DFT results

Crystal & Space group & System & Functional & Remark & Result \\
\hline
m-HfO$_2$ & - & Nb–Si complex ($\mathrm{Nb_{Hf}}$–$\mathrm{Si_{Hf}}$), charge 0, spin 1/2, about C1 symmetry, nucleus: O with 2 Hf at 2.04 to 2.10 Å and 1 Nb at 2.07 Å, 2.07 Å from the atom with the most spin & HSE06 & - & ¹⁷O A$_{iso}$ 3.42 MHz; ¹⁷O dipolar hyperfine coupling T (A∥ = a$_{iso}$ + 2T) -3.45 MHz; ¹⁷O nuclear quadrupole coupling e²Qq/h -1.51 MHz; quadrupolar asymmetry parameter η$_Q$ 0.75; atomic spin population (Voronoi partitioning) 0.034 electrons; p-projected spin magnetization within the atom's PAW sphere 0.005 electrons \\
monoclinic ZrO2 & P21/c & Ni on Zr's site, charge 0, spin 1, about C1 symmetry, nucleus: O with 3 Zr at 2.05 to 2.20 Å, 4.08 Å from the atom with the most spin & DD-PBE0 on HSE06 geometries & a lower, rearranged state exists & ¹⁷O A$_{iso}$ -4.45 MHz; ¹⁷O dipolar hyperfine coupling T (A∥ = a$_{iso}$ + 2T) -3.98 MHz; atomic spin population (Voronoi partitioning) 0.044 electrons \\
zircon-type HfSiO$_4$ & - & Cu-on-Hf substitution ($\mathrm{Cu_{Hf}}$), charge 0, spin 3/2, about Cs symmetry, nucleus: O with 1 Si at 1.63 Å, 1 Cu at 1.98 Å and 1 Hf at 2.27 Å, 1.98 Å from the atom with the most spin & r2SCAN on HSE06 geometries & a lower, rearranged state exists; the ground state is unsure; in a test radical the isotropic part was over 25% off the all-electron value & ¹⁷O A$_{iso}$ -24.9 MHz; ¹⁷O dipolar hyperfine coupling T (A∥ = a$_{iso}$ + 2T) -7.23 MHz \\
wurtzite AlN & P63mc & O on N's site next to O on N's site, charge -1, spin 1/2, about C1 symmetry, nucleus: O with 3 Al at 1.79 to 1.85 Å, part of the defect, 3.8 Å from the atom with the most spin & PBEsol on HSE06 geometries & this charge is never the stable one; rough, as it's sensitive to the k-mesh & ¹⁷O A$_{iso}$ -13.6 MHz; ¹⁷O dipolar hyperfine coupling T (A∥ = a$_{iso}$ + 2T) -0.14 MHz \\
sinoite (Si$_2$N$_2$O) & - & B–O complex ($\mathrm{B_{Si}}$–$\mathrm{O_{N}}$), charge +1, spin 1/2, about C1 symmetry, nucleus: O with 2 Si at 1.65 Å, part of the defect, 2.98 Å from the atom with the most spin & r2SCAN on HSE06 geometries & in a test radical the isotropic part was over 25% off the all-electron value & ¹⁷O A$_{iso}$ 0.77 MHz; ¹⁷O dipolar hyperfine coupling T (A∥ = a$_{iso}$ + 2T) -0.34 MHz \\
ordered Hf$_{0.5}$Zr$_{0.5}$O$_2$ & Pc, monoclinic & Si–Sr complex ($\mathrm{Si_{Hf}}$–$\mathrm{Sr_{Hf}}$), polar orthorhombic phase, Hf and Zr in alternate (001) planes, charge -1, spin 1/2, about C1 symmetry, nucleus: O with 1 Si at 1.68 Å, 1 Zr at 2.25 Å and 1 Sr at 2.62 Å, 2.07 Å from the atom with the most spin & PBEsol on HSE06 geometries & this charge is never the stable one & ¹⁷O A$_{iso}$ -66.6 MHz; ¹⁷O dipolar hyperfine coupling T (A∥ = a$_{iso}$ + 2T) -55.1 MHz; ¹⁷O nuclear quadrupole coupling e²Qq/h 6.22 MHz; atomic spin population (Voronoi partitioning) 0.346 electrons \\
hexagonal La2O3 & P-3m1 & vacancy of O, charge -2, spin 1, on the O site with 4 La at a mean 2.39 Å, about C3v symmetry, nucleus: O with 4 La at 2.35 to 2.48 Å, 8.49 Å from the atom with the most spin & DD-PBE0 on HSE06 geometries & - & ¹⁷O A$_{iso}$ 2.38 MHz; ¹⁷O dipolar hyperfine coupling T (A∥ = a$_{iso}$ + 2T) 0.17 MHz; ¹⁷O nuclear quadrupole coupling e²Qq/h -0.54 MHz; atomic spin population (Voronoi partitioning) -0.003 electrons \\
monoclinic Ga$_2$O$_3$ & - & K-on-Ga substitution ($\mathrm{K_{Ga}}$), charge +1, spin 3/2, on the Ga site with 4 O at a mean 1.84 Å, about C1 symmetry, nucleus: O with 3 Ga at 1.86 to 2.05 Å, 5.41 Å from the atom with the most spin & HSE06 & a lower, rearranged state exists & ¹⁷O A$_{iso}$ -17.8 MHz; ¹⁷O dipolar hyperfine coupling T (A∥ = a$_{iso}$ + 2T) -11.7 MHz; ¹⁷O nuclear quadrupole coupling e²Qq/h 2.02 MHz; quadrupolar asymmetry parameter η$_Q$ 0.25; atomic spin population (Voronoi partitioning) 0.204 electrons; s-orbital spin population in the atom's PAW sphere 0.008 electrons \\